RS-DDH gives KGaH$_2$ (Cmcm) a calculated band-gap energy of 2.14 eV. HSE06 predicts that GeSi3 (P-3m1) has a calculated band-gap energy of 0.92 eV. Experimentally, unstrained MgGeP2 (sphalerite, F-43m) has a band gap of 2.0 eV. EV93 predicts that MgGeP$_2$ (P$\bar{4}$m2) (uniaxially strained by -1.5% along [100]) has a calculated band-gap energy of 0.61 eV. HISS gives Rb$_3$CrO$_3$F$_3$ (R3) (lattice parameters set to Rb$_3$MoO$_3$F$_3$ values) a calculated band-gap energy of 4.93 eV. DD-r2SCANH+SOC predicts that Mg$_2$Al$_3$InO$_8$ (Cm) has a calculated band-gap energy of 6.76 eV. HISS gives Mg$_4$LaZn$_3$ (P4/mmm) a calculated band-gap energy of 0.00 eV. HSEsol+SOC predicts that InGa$_3$Sb$_3$As (Pmm2) (remark: doubtful: so small a gap may close between the k-points) has a calculated band-gap energy of 0.07 eV. PBEsol predicts that PtAuAg$_2$ (P4mm) has a calculated band-gap energy of 0.00 eV. HISS+SOC gives Be2Ge2P3Sb (C2) a calculated band-gap energy of 1.30 eV. HISS predicts that Zr$_2$Nb$_2$VN$_5$ (P3m1) has a calculated band-gap energy of 0.00 eV. optB86b-vdW gives TaNb3V4Al4 (Pmm2) (+1% biaxial strain in the (001) plane) a calculated band-gap energy of 0.00 eV. SCAN gives Sn2HfSiO6 (R3) a calculated band-gap energy of 2.33 eV. LDA gives YCdCu (I4mm) a calculated band-gap energy of 0.00 eV. HSE06 gives Mg$_6$GeO$_8$ (Fm$\bar{3}$m) a calculated band-gap energy of 6.21 eV. PBEsol predicts that AlScIn2N4 (C2/m) has a calculated band-gap energy of 1.54 eV. HSE06 predicts that Ti$_3$Rh (Fm$\bar{3}$m) (remark: not the ground state) has a calculated band-gap energy of 0.00 eV. optB88-vdW gives Sr$_2$Pt$_2$GaGe (P4mm) a calculated band-gap energy of 0.00 eV. HSE06 gives Hg$_3$ZnS$_2$Te$_2$ (Pmm2) a calculated band-gap energy of 0.22 eV. When unstrained ZrGe (Pnma) is measured, the band gap is 0 eV (metallic, no gap). PBEsol gives ZrGe (Cmcm) (lattice parameters set to ZrSi values) a calculated band-gap energy of 0.00 eV. HSE06 predicts that Be$_4$CdS$_5$ (I$\bar{4}$m2) has a calculated band-gap energy of 3.86 eV. HISS gives Zr$_3$Ti$_6$CN$_2$ (C2/m) a calculated band-gap energy of 0.00 eV. r2SCAN predicts that SnSi3 (C2/m) has a calculated band-gap energy of 0.27 eV. mBJ gives HgZn$_3$SSe$_3$ (Cm) a calculated band-gap energy of 1.77 eV. GW (G0W0@PBEsol) predicts that TlCdSbCl6 (P312) has a calculated band-gap energy of 4.51 eV.